## Y6PSe3S2 (space group C2/m), (010) surface plane, 17.7 Å thick film
GGA-PBEsol results
calculated VBM–CBM gap: 0.00 eV

## PbZnCd2SSe3 (space group Pm)
r²SCAN results
volume: 27.8 Å^3/atom

## Ca3Ni2Sn4 (space group C2/m), Sb substitutional on Sn (Sb_Sn) (9-fold site), on 1 of 16 sublattice sites
r²SCAN+rVV10 results
ΔE_sub: -0.38 eV

## Mo2Pd3 (space group I4/mmm), (101) surface plane, 8.1 Å thick film
vdW-DF3-opt2 results
remark: doubtful: it includes the strain energy of another functional's geometry
surface energy: 2.66 J m⁻²

## MnRu2As (space group P4/mmm), neutral Mn on the Ru site (Mn_Ru), 32-atom supercell, referenced to the pure elements
r²SCAN+rVV10 results
remark: doubtful: it includes the strain energy of another functional's geometry
formation energy: 0.75 eV

## Al6P5As (space group C222), Ge substitutional on Al (Ge_Al) (next to 4 P), 8.33% Ge doping
HSE results
calculated widest band gap in the vicinity of the Fermi level: 1.792 eV
calculated E_LUMO − E_HOMO: 0.000 eV

## ScHfCu (space group P4/nmm)
PET-MAD-S 1.6 (machine-learned potential) results
lowest zone-center optical phonon frequency (negative if imaginary): 83.26 cm^-1

## HfZr7N8 (space group P-6m2), O substituting for N (site 1 of 4), 4.17% O
HSE results
density of electronic states g(E) within roughly 0.4 eV on either side of the Fermi level: 0.215 states/eV per atom

## TaRh3, (0001)-oriented film, t ≈ 11 Å, outermost Rh atoms replaced with Co
HSE results
magnetic moment: 0.39 μ_B/atom

## HfRhCoGa (space group F-43m)
r²SCAN results
magnetic moment: 0.25 μ_B/atom

## Ba2Sr2IrS6 (space group R32)
MACE-MPA-0 (machine-learned potential) results
volume: 26.5 Å^3/atom

## InGeTe (space group R-3m), atomically thin sheet, 1L nanosheet
HSE06+D3(BJ) results
ionisation energy: 5.49 eV

## CsCl-type NpAs, (110) surface plane, 14.6 Å thick film
GGA-PBEsol results
density of electronic states g(E) within roughly 0.2 eV on either side of the Fermi level: 2.529 states/eV per atom
spin polarization P close to the Fermi level: 91.65 %
highest spin moment of any atom: 3.877 Bohr magnetons

## BeZnTe2 (space group Pmc2_1)
GGA-PBEsol results
remark: doubtful
average electron effective mass: 0.31 m_0

## Ca2BiAs (space group P4/mmm), (110) surface plane, 5.0 Å thick film
PET-OMat-S (machine-learned potential) results
surface energy: 0.39 J m⁻²

## Pb4SSe2Te (space group Cmmm), neutral Se monovacancy (V_Se), 32 atoms per supercell
r²SCAN+rVV10 results
calculated widest band gap in the vicinity of the Fermi level: 0.400 eV
calculated E_LUMO − E_HOMO: 0.400 eV